{"formula": "calcium nickel nitride (CaNiN)", "sg": "P4₂/mmc", "xc": "PBEsol + Boltzmann transport", "remark": "the same calculation in r2SCAN missed its lab check", "ρ_ph along the a axis at 373 K [μΩ cm]": 3.76, "phonon-limited electrical resistivity along c at 373 K [μΩ cm]": 134, "direction-averaged phonon-limited resistivity at 373 K [μΩ cm]": 5.56}
{"formula": "hafnium silicide (Hf₂Si)", "sg": "I4/mcm", "xc": "PBEsol + Boltzmann transport", "remark": "the same calculation in r2SCAN missed its lab check", "ρ_ph along the a axis at 373 K [μΩ cm]": 41.6, "phonon-limited electrical resistivity along c at 373 K [μΩ cm]": 16.1, "direction-averaged phonon-limited resistivity at 373 K [μΩ cm]": 27.2}
{"formula": "δ-Ni₂Si", "xc": "r2SCAN + Boltzmann transport", "remark": "this method missed its lab check", "ρ_ph along the a axis at 373 K [μΩ cm]": 22.3, "electron-phonon resistivity at 373 K along [010] [μΩ cm]": 21.1, "phonon-limited electrical resistivity along c at 373 K [μΩ cm]": 25.3, "direction-averaged phonon-limited resistivity at 373 K [μΩ cm]": 22.7}
{"formula": "zirconium silicide (Zr₂Si)", "sg": "I4/mcm", "xc": "RPBE + Boltzmann transport", "remark": "the same calculation in r2SCAN missed its lab check", "ρ_ph along the a axis at 373 K [μΩ cm]": 43.2, "phonon-limited electrical resistivity along c at 373 K [μΩ cm]": 15.9, "direction-averaged phonon-limited resistivity at 373 K [μΩ cm]": 27.5}
{"formula": "cuprostibite (Cu₂Sb)", "xc": "r2SCAN+SOC + Boltzmann transport", "remark": "the same calculation in r2SCAN missed its lab check", "ρ_ph along the a axis at 373 K [μΩ cm]": 11.6, "phonon-limited electrical resistivity along c at 373 K [μΩ cm]": 15.2, "direction-averaged phonon-limited resistivity at 373 K [μΩ cm]": 12.6}
{"formula": "yttrium cobalt silicide (YCo₂Si₂)", "sg": "I4/mmm", "xc": "RPBE + Boltzmann transport", "remark": "the same calculation in r2SCAN missed its lab check", "ρ_ph along the a axis at 373 K [μΩ cm]": 25.1, "phonon-limited electrical resistivity along c at 373 K [μΩ cm]": 13.8, "direction-averaged phonon-limited resistivity at 373 K [μΩ cm]": 19.7}
{"formula": "gamma′-Cu₃Al", "case": "with b the longer of the a and b axes", "xc": "r2SCAN + Boltzmann transport", "remark": "this method missed its lab check", "ρ_ph along the a axis at 373 K [μΩ cm]": 4.50, "electron-phonon resistivity at 373 K along [010] [μΩ cm]": 6.71, "phonon-limited electrical resistivity along c at 373 K [μΩ cm]": 6.68, "direction-averaged phonon-limited resistivity at 373 K [μΩ cm]": 5.76}
{"formula": "tetragonal YC2", "sg": "I4/mmm", "xc": "PBEsol + Boltzmann transport", "remark": "the same calculation in r2SCAN missed its lab check", "ρ_ph along the a axis at 373 K [μΩ cm]": 20.4, "phonon-limited electrical resistivity along c at 373 K [μΩ cm]": 12.0, "direction-averaged phonon-limited resistivity at 373 K [μΩ cm]": 16.6}